Calculations on nickel monoaluminide (space group Pm-3m) (uniaxial tension along [111] superimposed on a constant hydrostatic pressure of 8 GPa, other stress components relaxed, stress and strain relative to the hydrostatic state) with r²SCAN (remark: past the first instability in r2SCAN) yield a transverse strain along [1-10] at 30% tensile strain of -6.1 % and a transverse strain along [1-10] at 32.5% tensile strain of -6.6 %.
With scalar-relativistic r²SCAN, we obtain for an isolated neutral H–Al atom pair (interaction energy as a fraction of the bare internuclear repulsion, lowest state identified) (remark: not checked against measurements) a screening function φ(1.2 Å) of -0.00609 and a screening function φ(1.3 Å) of -0.0135.
With optB88-vdW//r²SCAN+rVV10, we obtain for the reaction [C5H4N]* + Ru(EtCp)2 → EtCp* + [C5H4N]Ru(EtCp)* (Ru(EtCp)2 = bis(ethylcyclopentadienyl)ruthenium) at a full inhibitor layer of pyridine (bound by pyridine → C5H4N* + ½ H2; 4.6 per nm²) on bare Mo(110) surface (A = 1.54 nm² per cell) (remark: not checked against measurements; from a constrained structure, not a true saddle) a ΔETS (vs. separated reactants) of 5.44 eV and a transition-state energy relative to the adsorbed state of 6.38 eV.
Calculations on an isolated neutral Ru–La atom pair (b = 0 trajectory on the lowest electronic state found, as a function of relative translational energy) with scalar-relativistic ωB97M-V (remark: not checked against measurements) yield a distance of closest approach at 1 eV of 1.685 Å, a distance of closest approach at 3 eV of 1.646 Å, a distance of closest approach at 10 eV of 1.548 Å, a distance of closest approach at 30 eV of 1.398 Å, a distance of closest approach at 100 eV of 1.183 Å and a distance of closest approach at 300 eV of 0.965 Å.
With HSE06-D3(BJ)//r²SCAN+rVV10, we obtain for the etch step (*Ge)(*GeH)(*Si)Si(OH) + HF(g) → (*Ge)(*GeH)(*Si)SiF + H2O(g) (HF replacing OH) on (100) surface of Si0.5Ge0.5 whose dimers each carry OH on silicon and H on germanium, on alternate sides of the row (1.22 nm² surface cell, reaction at Si breaking its 1.66 Å bond, initial-state bond distances 1.66 Å (O), 2.36 Å (Si), 2.40 Å (Ge) and 2.47 Å (Ge)) (remark: its k-points omit Γ, so the gap may be too wide; one random arrangement of the alloy) a lowest unoccupied energy level of the slab relative to vacuum after the reaction step and removal of any gaseous product of -3.28 eV.
Calculations on the band of the Ru-Mo stretch of Mo bonded to five F and three Ru (mixed with the skeletal bend at Mo bonded to five F and three Ru; motion of the slab's own bonds; one mode per cell) at the reacting site after the step MoF6 → MoF5* + F* on bare Ru(0001) surface (in-plane cell area of 1.0 nm²) with PBEsol (remark: such values missed their lab check in r2SCAN+rVV10; the product may have lower forms) yield a wave number (harmonic) of 331 cm-1.
Calculations on an O atom (bonded to H and C, and to Ti of the surface) of intact adsorbed MeOH on pristine (101) facet of anatase TiO2 (coverage 0.86 × 10¹⁴ cm⁻²) with r²SCAN+rVV10 yield an O-H bond distance of 0.97 Å, an O-C bond distance of 1.44 Å, an O–Ti bond length to the surface of 2.20 Å and a height above the topmost non-hydrogen atom of the adsorbate-free surface of 1.2 Å.
Calculations on acac ligand fragmentation (acac* → CH3C(O)CC(CH3)O* + H*) on Ir(211) (acac: acetylacetonate) with RPBE//rev-vdW-DF2 (remark: not checked against measurements) yield a ΔrE for separately adsorbed species of -0.48 eV.
With r²SCAN-D4//PBE0-D3(BJ), we obtain for the gas-phase reaction [BH2(NH2)]2 → 2 BH2(NH2) (remark: not checked against measurements) a dissociation enthalpy at 298 K of 68.8 kJ mol⁻¹.
Calculations on the TiN(100)-supported Ta_5 cluster (bare support) (most stable structure that is 3D or stands on the surface) with r²SCAN+rVV10 yield a shortest Ta-Ta distance in the cluster of 2.59 Å, a minimum distance to surface N atoms of 2.03 Å, a Σq_Bader over the cluster atoms of 0.86 e, a total Hirshfeld spin moment of the cluster of 1.5 μ_B and an adhesion energy from a single-point free-cluster reference at the supported geometry (positive if bound) of 11.02 eV.
With RPBE, we obtain for P→Ru substitution (P in place of Ru) at the Σ3 (111)[1-10] symmetric tilt GB in CsCl-structure RuAl (one solute per 0.62 nm² of boundary area) (remark: not checked against measurements) an E_seg at the most stable segregation site, relative to a substitutional site in bulk RuAl (negative if bound) of -1.64 eV.
Calculations on the gas-phase reaction ReO3(OtBu) → ReO3 + OtBu with r²SCAN-D4//PBE0-D3(BJ) (remark: not checked against measurements) yield a bond dissociation enthalpy at 298 K of 420.9 kJ mol⁻¹.